{"formula": "atomic chlorine on the bare Re(0001) surface", "case": "adsorbate surface density 0.95 × 10¹⁸ m⁻²", "xc": "rev-vdW-DF2", "d_min(Cl_ads-Re_surf) [Å]": 2.51}